formula  symmetry  functional  remark  result
RbAuGeSe3  C2/m  r2SCAN+rVV10  -  Rb 4p electron count per atom (filled states) 6.0; VBM-referenced center of mass of the occupied Rb 4p partial DOS -10.86 eV; Au 5d electron count per atom (filled states) 9.6; VBM-referenced center of mass of the occupied Au 5d partial DOS -3.09 eV; Ge 4s electron count per atom (filled states) 1.3; VBM-referenced center of mass of the occupied Ge 4s partial DOS -9.52 eV
La2Mg16Sn  R3m  r2SCAN  -  resistivity–mean free path product along the worst axis 34.3 ×10⁻¹⁶ Ω m²
Li2CaSiS4  I-42m  r2SCAN  -  shear elastic modulus 24.8 GPa; elastic modulus 63.5 GPa; Poisson's ratio (μ) 0.28; D_calc 2.26 g/cc; bulk modulus (K) 47.5 GPa; AU 0.82
CsReO2Cl4  P21/c  r2SCAN shifted to the HSE06 gap  -  refractive index n along [010] at λ = 589 nm 2.02; real part of the refractive index for E ∥ a at 589 nm 2.07; refractive index at 589 nm for light polarized along c 2.11
CsOsIrP2  I-4m2  r2SCAN  -  mean Bader atomic volume of cesium 33.9 Å^3; mean Bader atomic volume of osmium 19.1 Å^3; mean Bader atomic volume of iridium 19.9 Å^3; mean Bader atomic volume of phosphorus 20.6 Å^3
CaIn2I2Br2  C2/m  r2SCAN+rVV10 shifted to the HSE06 gap  -  refractive index at 589 nm approximately along c* 2.28; refractive index n along [010] at λ = 589 nm 2.31; refractive index n at 6° from [100] (λ = 589 nm) 2.41
Na3CeTh2Te6  C2/m  r2SCAN+rVV10  -  cell volume per atom 32.4 Å^3/atom
HfIrCu  Cmcm  r2SCAN  -  shear elastic modulus 68.1 GPa; elastic modulus 183 GPa; Poisson's ratio (μ) 0.34; D_calc 15 g/cc; bulk modulus (K) 196 GPa; AU 0.15
Tl2UGeSe4  P2/m  r2SCAN+rVV10  -  Ge 4s electron count per atom (filled states) 1.9; VBM-referenced center of mass of the occupied Ge 4s partial DOS -6.79 eV; Ge 4p electron count per atom (filled states) 1.8; Se 4p electron count per atom (filled states) 4.4; VBM-referenced center of mass of the occupied Se 4p partial DOS -2.74 eV
Sc4Pd2CuAg  R-3m  r2SCAN  -  elastic tensor component C11 155 GPa; elastic tensor component C12 85.7 GPa; elastic tensor component C13 80.2 GPa; elastic tensor component C33 159 GPa; elastic tensor component C44 32.1 GPa; elastic tensor component C14 -4.8 GPa
CaAgBiTe3  P2_1/m  r2SCAN+rVV10 shifted to the HSE06 gap  -  computed optical absorption onset relative to Eg 0.38 eV; direct absorption edge (α = 10 μm⁻¹) 2.08 eV; direct-transition absorption coefficient α(589 nm) 12 per μm; maximum theoretical PV efficiency for a 0.5-micrometer-thick absorber (direct absorption only) 20.9 %
D022 Pd3Tl  -  r2SCAN  -  mean Bader atomic volume of palladium 16.2 Å^3; mean Bader atomic volume of thallium 17.4 Å^3
LaMgZr2  P4mm  r2SCAN  -  mean Bader atomic volume of lanthanum 30.9 Å^3; mean Bader atomic volume of magnesium 17.6 Å^3; mean Bader atomic volume of zirconium 28.0 Å^3
K2LiMgCl5  Cmc2_1  r2SCAN+rVV10 shifted to the HSE06 gap  -  real part of the refractive index for E ∥ a at 589 nm 1.65; refractive index n along [010] at λ = 589 nm 1.65; refractive index at 589 nm for light polarized along c 1.64
LaNi2Zn9  I4_1/amd  r2SCAN  metallic, and in good metals electrons carry most of the heat  bulk/shear modulus ratio 2.30; longitudinal sound velocity vL 4.58 km/s; shear-wave speed cs 2.40 km/s; average acoustic velocity 2.69 km/s; Debye temp. 324 K; κ_min 0.86 W/(m K)
TiFePd4  Cmmm  r2SCAN  -  total magnetic moment per atom 0.51 Bohr magnetons per atom
AuAlS2  C2/c  r2SCAN+rVV10  -  cell volume per atom 25.2 Å^3/atom
Ni4AlGe  Pmc2_1  r2SCAN  -  computed electronic band gap 0.00 eV
Rh2TaAl  I4/mmm  r2SCAN  -  mean Bader effective charge QB of Rh -1.50 e; mean Bader effective charge QB of Ta 1.37 e; mean Bader effective charge QB of Al 1.63 e
Y4C2P  Cmcm  r2SCAN  -  mean Bader atomic volume of yttrium 16.1 Å^3; mean Bader atomic volume of carbon 21.3 Å^3; mean Bader atomic volume of phosphorus 31.6 Å^3
La2AgZn5  Cmcm  r2SCAN  -  electric field gradient Vzz at Ag 13.9 ×10²¹ V/m²; silver electric field gradient (EFG) asymmetry parameter 0.43
Hg3MnBr8  R-3m  r2SCAN+U+rVV10  -  computed minimum direct band gap 1.88 eV; computed band gap with SOC 1.85 eV
Sr4Mg3Al  P4/mmm  r2SCAN  -  E_form -0.07 eV per atom
Rb3SeI  Pnma  r2SCAN+rVV10  -  closest Rb–Se contact distance 3.25 angstrom; closest Rb–I contact distance 3.65 angstrom